Computed values

When CeHfO6Sb (P312, No. 149) is calculated with HSE06 hybrid DFT (remark: the magnetic order is undecided), the largest local moment is 0.95 Bohr magnetons, the volume magnetization μ0M is 0.09 T and the magnetic energy difference ΔE = E_other − EFM (lowest-energy other order) is 0.0 meV per magnetic atom.
When CdIrO6Sr2 (P21/c, No. 14) is calculated with r2SCAN meta-GGA, the largest local moment is 1.17 Bohr magnetons, the volume magnetization μ0M is 0.00 T and the magnetic energy difference ΔE = E_other − EFM (lowest-energy other order) is -17 meV per magnetic atom.
When Lu9Fe5C9 (P21/m) is calculated with r2SCAN meta-GGA (remark: the magnetic order is undecided), the largest local moment is 1.95 Bohr magnetons, the volume magnetization μ0M is 0.00 T and the magnitude of the spin polarization at the Fermi level is 0.00 %.
When NiTi2 (Fd-3m, No. 227) is calculated with r2SCAN meta-GGA (remark: the magnetic order is undecided), the largest local moment is 0.11 Bohr magnetons, the volume magnetization μ0M is 0.07 T, the magnitude of the spin polarization at the Fermi level is 15 % and the magnetic energy difference ΔE = E_other − EFM (lowest-energy other order) is 1 meV per magnetic atom.
We ran r2SCAN meta-GGA on Br3Ca3Sn (Pm-3m, No. 221) (remark: the magnetic order is undecided) and found that its largest local moment is 0.09 Bohr magnetons, its volume magnetization μ0M is 0.01 T, its magnitude of the spin polarization at the Fermi level is 14 % and its magnetic energy difference ΔE = E_other − EFM (lowest-energy other order) is 2 meV per magnetic atom.
When Hf3V (Cmcm, No. 63) is calculated with r2SCAN meta-GGA, the largest local moment is 2.26 Bohr magnetons, the volume magnetization μ0M is 0.00 T, the magnitude of the spin polarization at the Fermi level is 0.00 % and the magnetic energy difference ΔE = E_other − EFM (lowest-energy other order) is -43 meV per magnetic atom.
When LiRuSiV (P4/nmm, No. 129) is calculated with r2SCAN meta-GGA, the largest local moment is 1.80 Bohr magnetons, the volume magnetization μ0M is 0.00 T and the magnetic energy difference ΔE = E_other − EFM (lowest-energy other order) is -202 meV per magnetic atom.
We ran r2SCAN+U on Cu2GeNiO4 (P2/m, No. 10) and found that its largest local moment is 1.68 Bohr magnetons, its volume magnetization μ0M is 0.00 T and its magnetic energy difference ΔE = E_other − EFM (lowest-energy other order) is -5 meV per magnetic atom.
When CrFeAl4 (P4/mmm) is calculated with r2SCAN meta-GGA, the largest local moment is 2.07 Bohr magnetons, the volume magnetization μ0M is 0.00 T, the magnitude of the spin polarization at the Fermi level is 0.00 % and the magnetic energy difference ΔE = E_other − EFM (lowest-energy other order) is -10 meV per magnetic atom.
When N2SnTh2 (I4/mmm, No. 139) is calculated with r2SCAN+rVV10, the largest local moment is 0.08 Bohr magnetons, the volume magnetization μ0M is 0.02 T and the magnitude of the spin polarization at the Fermi level is 43 %.
When C2FePa (P4/nmm, No. 129) is calculated with r2SCAN meta-GGA, the largest local moment is 2.58 Bohr magnetons, the volume magnetization μ0M is 0.00 T, the magnitude of the spin polarization at the Fermi level is 0.00 % and the magnetic energy difference ΔE = E_other − EFM (lowest-energy other order) is -4.7 meV per magnetic atom.
When BaCo2O8Sb2 (R-3, No. 148) is calculated with r2SCAN+U, the largest local moment is 2.62 Bohr magnetons, the volume magnetization μ0M is 0.00 T and the magnetic energy difference ΔE = E_other − EFM (lowest-energy other order) is -1 meV per magnetic atom.